Calculated properties

[ωB97M-V//ωB97X-D3(BJ)] gaseous Si(NH2)(OMe)2, name: amidodimethoxosilicon: Si 3p share of the extra electron's orbital in the relaxed anion = 43 %, Si 3s share of the extra electron's orbital in the relaxed anion = 28 %, O 2p share of the extra electron's orbital in the relaxed anion = 10 %, N 2p share of the extra electron's orbital in the relaxed anion = 7 %, root-mean-square radius of the extra electron's orbital in the relaxed anion = 1.8 Å
[RPBE at r2SCAN's lattice] 4H-SiC [P63mc], complex of interstitial H and C on the Si site, 4H polytype, charge 0, Cs symmetry, local vibrational mode: the highest of 5, mainly a stretch of C-H (remark: rough, as the stretch pulls hard on its neighbours): harmonic wavenumber = 2743 cm-1
[rev-vdW-DF2] CH3CH on the Al-terminated (110) surface of Al3Ti (remark: this method missed its lab check): formation energy (against CH4(g) and H2(g)) = 1.57 eV
[rev-vdW-DF2] reaction Mo(NH3)(Cp)* → Mo(NH3)* + (Cp)* on Mo/N-terminated β-Mo2N(001) (remark: this method puts whole depositions too far uphill): reaction energy (each species adsorbed separately) = 0.00 eV
[LAK on r2SCAN+rVV10 geometries] V-doped 2H-MoS2 (P63/mmc) with 4.17% of Mo sites substituted (7.7×10²⁰ cm⁻³), bulk layered crystal, periodic array of neutral dopants, at the undoped r2SCAN+rVV10 lattice, no spin-orbit coupling (remark: not checked against measurements): band velocity relative to the undoped band's (corrected for the array's band folding, at the Fermi surface) = 0.95, spectral weight kept by the unfolded band (at the Fermi surface) = 87 %, share of the band on V (at the Fermi surface) = 9.6 %, share of the band on the replaced atom before doping (at the Fermi surface) = 2.9 %
[r2SCAN+rVV10//rev-vdW-DF2] solid Y(C5HMe4)3 (C5HMe4 has SMILES Cc1c(C)c(C)[cH-]c1C), molecular crystal, space group R-3, 2 formula units per primitive cell (remark: the same calculation in rev-vdW-DF2 missed its lab check on differences between like compounds): static sublimation energy (no vibrations) = 159.4 kJ/mol, sublimation enthalpy at 298 K = 155.1 kJ/mol
[ωB97M-V//ωB97X-D3(BJ)] gaseous MoCl4: ground-state spin multiplicity = 3
[r2SCAN+rVV10] pristine RuAl (110) facet, surface Al atom (bonded to 6 Ru and 3 Al, and to Co of the adsorbate; level with the adsorbate-free surface's top heavy atom; one of 2 alike) beside intact adsorbed CoCp2, coverage 1.00 per nm² (remark: partly dissociated, with a bond stretched by over 18%; at best metastable, as a reacted form is lower): shortest bond length Al-Ru = 2.56 Å, longest bond length Al-Ru = 2.70 Å, shortest bond length Al-Al = 2.90 Å, longest bond length Al-Al = 3.00 Å, bond length Al-Co (to the adsorbate) = 2.60 Å
[ωB97X-D3(BJ)] intermediate complex in the ligand exchange MoO2Cl2 + AlI3 → MoO2ClI + AlClI2 in the gas phase, singlet, with both the old and the new bonds: Al-Cl distance (bond that the reaction forms) = 2.20 Å, Al-Cl Mayer bond order (bond that the reaction forms) = 0.80
[HSE06 on r2SCAN geometries (VASP)] GaSb [F-43m], Sc on Ga's site at the antiphase boundary on (110), charge 0 (remark: not checked against measurements): segregation energy (on the site nearest the fault plane, negative if bound) = 0.531 eV, segregation energy (on the lowest site near the fault, negative if bound) = -0.033 eV
[harmonic transition-state theory on r2SCAN+rVV10//rev-vdW-DF2] the reaction CH2C(C)CH* → CH2CC* + CH* on Ru(0001) precovered with 3.9 CN per nm², 1.02 nm² cell (remark: the same calculation in rev-vdW-DF2 missed its lab check on clean surfaces' barriers): log10 of the forward rate constant in s⁻¹ (200 °C) = 6.0, log10 of the forward rate constant in s⁻¹ (300 °C) = 7.3, log10 of the forward rate constant in s⁻¹ (400 °C) = 8.3
[HSE06 on r2SCAN+rVV10 geometries] 2L SnS2 (parallel, AbC AbC), sites lettered from the bottom, anions in capitals (remark: not checked against measurements): valence band maximum relative to the vacuum above (at 0.32 of the way from Γ to M) = -7.374 eV, share of the valence band maximum on layer 1 from the bottom = 50 %, share of the valence band maximum on layer 2 from the bottom = 50 %, conduction band minimum relative to the vacuum above (at M) = -4.972 eV, share of the conduction band minimum on layer 1 from the bottom = 50 %, share of the conduction band minimum on layer 2 from the bottom = 50 %